{"formula": "a-SiO2 (4.1 OH/nm²)", "case": "reaction [C2F3O2]* + HfCl4 → Cl* + [C2F3O2]HfCl3 at a full inhibitor layer of CF3COOH (bound by CF3COOH + OH* → C2O2F3* + H2O; 3.4 per nm²), 1.45 nm² supercell, gas pressure 10 Pa", "xc": "transition-state theory on optB88-vdW//r²SCAN+rVV10", "remark": "not checked against measurements; an unconfirmed saddle; one patch of a glass that a learned potential made; the slab has a lower form; with estimated vibrations", "log₁₀ of the net reaction rate per surface site (s⁻¹) at 150 °C, side reactions ignored": -6.5, "log₁₀ of the net reaction rate per surface site (s⁻¹) at 250 °C, side reactions ignored": -5.5, "log₁₀ of the net reaction rate per surface site (s⁻¹) at 350 °C, side reactions ignored": -4.7}
{"formula": "bare Ru(0001)", "case": "reaction Ta(NMe2)5 → C10H29N5Ta* + H* (by C-H scission; Ta(NMe2)5 = pentakis(dimethylamido)tantalum) at a full inhibitor layer of aniline (bound by aniline → C6H6N* + ½ H2; 1.9 per nm²), 1.57 nm² cell, gas at 10 Pa", "xc": "transition-state theory on r²SCAN+rVV10", "remark": "not checked against measurements; a product has no bond to the surface, and might desorb; assumes that the H is carried off; with estimated vibrations", "log₁₀ of the net reaction rate per surface site (s⁻¹) at 150 °C, side reactions ignored": 0.2, "log₁₀ of the net reaction rate per surface site (s⁻¹) at 250 °C, side reactions ignored": -1.1, "log₁₀ of the net reaction rate per surface site (s⁻¹) at 350 °C, side reactions ignored": -1.9}
{"formula": "NH2/NH-terminated amorphous Si3N4 (4.3 NH2/nm², 4.3 NH/nm²)", "case": "reaction [C5H7O2]* + Hf(OtBu)4 → OtBu* + [C5H7O2]Hf(OtBu)3 (Hf(OtBu)4 = tetrakis(tert-butoxo)hafnium) at a full inhibitor layer of acetylacetone (enol) (bound by Hacac + NH2* → C5H7O2* + NH3; 3.4 per nm²), 1.16 nm² supercell, gas pressure 10 Pa", "xc": "transition-state theory on rev-vdW-DF2//r²SCAN+rVV10", "remark": "not checked against measurements; crowded by its periodic images; from a constrained structure, not a true saddle; its edge-sharing tetrahedra may be unusually reactive; one patch of a glass that a learned potential made; the final products' energy is unknown; the slab has a lower form; with estimated vibrations", "log₁₀ of the net reaction rate per surface site (s⁻¹) at 150 °C, side reactions ignored": -84.1, "log₁₀ of the net reaction rate per surface site (s⁻¹) at 250 °C, side reactions ignored": -69.4, "log₁₀ of the net reaction rate per surface site (s⁻¹) at 350 °C, side reactions ignored": -59.4}
{"formula": "pristine W(110)", "case": "reaction [C6H13S]* + MoCl5 → Cl* + [C6H13S]MoCl4 at a full inhibitor layer of hexanethiol (bound by HexSH → C6H13S* + ½ H2; 6.1 per nm²), 1.48 nm² supercell, gas pressure 10 Pa", "xc": "transition-state theory on optB88-vdW//r²SCAN+rVV10", "remark": "not checked against measurements; each molecule is taken to wait as the bound ion; from a constrained structure, not a true saddle; the adsorbed precursor is ionized, so this holds only at about one per cell; the final products' energy is unknown; the top may be a constrained point on the way into the layer; with estimated vibrations", "log₁₀ of the net reaction rate per surface site (s⁻¹) at 250 °C, side reactions ignored": -29.6, "log₁₀ of the net reaction rate per surface site (s⁻¹) at 400 °C, side reactions ignored": -23.2, "log₁₀ of the net reaction rate per surface site (s⁻¹) at 550 °C, side reactions ignored": -19.1}
{"formula": "amorphous HfO2 with 6.7 OH per nm²", "case": "reaction Hf(MeCp)2Me2 → Hf(MeCp)2Me* + Me* (Hf(MeCp)2Me2 = dimethylbis(methylcyclopentadienyl)hafnium), 1.19 nm² cell, gas at 10 Pa", "xc": "transition-state theory on optB88-vdW//r²SCAN+rVV10", "remark": "r2SCAN+rVV10 missed its lab check on sticking probabilities; a lower path may exist; crowded by its periodic images; one patch of a glass that a learned potential made; other bonds change too; the product can fall back, so it assumes a further step that takes 1 s; with estimated vibrations", "log₁₀ of the net reaction rate per surface site (s⁻¹) at 150 °C, side reactions ignored": -7.0, "log₁₀ of the net reaction rate per surface site (s⁻¹) at 250 °C, side reactions ignored": -5.3, "log₁₀ of the net reaction rate per surface site (s⁻¹) at 350 °C, side reactions ignored": -6.8, "log₁₀ of the net reaction rate per surface site (s⁻¹) at 450 °C, side reactions ignored": -8.0}
{"formula": "H/O/TiN(111) with a full O layer on the next-layer N sites and an H:O ratio of 1:3, H sitting on O", "case": "reaction O-H* + AlMe2(OiPr) → O-AlMe2* + iPrOH (AlMe2(OiPr) = isopropoxodimethylaluminium), 0.93 nm² supercell, gas pressure 10 Pa", "xc": "transition-state theory on rev-vdW-DF2//r²SCAN+rVV10", "remark": "this method missed its lab check on sticking probabilities; an upper limit; no saddle was found; with estimated vibrations", "log₁₀ of the net reaction rate per surface site (s⁻¹) at 150 °C, side reactions ignored": 4.4, "log₁₀ of the net reaction rate per surface site (s⁻¹) at 250 °C, side reactions ignored": 4.3, "log₁₀ of the net reaction rate per surface site (s⁻¹) at 350 °C, side reactions ignored": 4.2, "log₁₀ of the net reaction rate per surface site (s⁻¹) at 450 °C, side reactions ignored": 4.0}
{"formula": "a-Al2O3 (7.2 OH/nm²)", "case": "reaction FC6H4NH2* → FC6H4NH2 at a full inhibitor layer of FC6H4NH2 (bound by FC6H4NH2 + OH* → C6H5NF* + H2O; 3.6 per nm²), 1.11 nm² of surface per supercell", "xc": "transition-state theory on optB88-vdW//r²SCAN+rVV10", "remark": "r2SCAN+rVV10 missed its lab check on layers' densities and losses; no saddle was found; one patch of a glass that a learned potential made; the loss may only thin the layer; the slab has a lower form; with estimated vibrations", "log₁₀ of the net reaction rate per surface site (s⁻¹) at 150 °C, side reactions ignored": 1.4, "log₁₀ of the net reaction rate per surface site (s⁻¹) at 250 °C, side reactions ignored": 4.8, "log₁₀ of the net reaction rate per surface site (s⁻¹) at 350 °C, side reactions ignored": 7.0, "log₁₀ of the net reaction rate per surface site (s⁻¹) at 450 °C, side reactions ignored": 8.6}